Calculated properties

1. SrAl2Ge2 [P-3m1], r2SCAN structure: HSE06 (remark: its Fermi surface is small, so slight doping could change this greatly; it has a gap, or nearly one, in some functional, so may be no metal; it may really have a gap in this method) Sharvin conductance per unit area through the (0001) plane 0.00656 ×10¹⁵ S/m², Sharvin conductance per unit area through the (10-10) plane 0.0122 ×10¹⁵ S/m², Sharvin conductance per unit area through the (11-20) plane 0.0124 ×10¹⁵ S/m², Sharvin conductance per unit area through the (10-11) plane 0.0115 ×10¹⁵ S/m²
2. D011 Al3Ni: HSE06 (remark: not checked against measurements) Sharvin conductance per unit area through the (111) plane 0.491 ×10¹⁵ S/m², ⟨G/A⟩ in the ballistic limit, averaged over all plane normals 0.495 ×10¹⁵ S/m²
3. orthorhombic TiNiSi, at the r2SCAN equilibrium geometry, lattice constants ordered b < a < c: HSE06 Sharvin conductance per unit area through the (111) plane 0.0604 ×10¹⁵ S/m²
4. Lu2ReC2 [Pnma], at the r2SCAN equilibrium geometry, lattice constants ordered b < a < c: HSE06 Sharvin conductance per unit area through the (111) plane 0.311 ×10¹⁵ S/m²